First-principles data

Crystal	Space group	System	Functional	Calculated bandgap [eV]
InAlAsP	P3m1	(11-20)-oriented surface, 4.1 Å thin film	GLLB-SC	3.66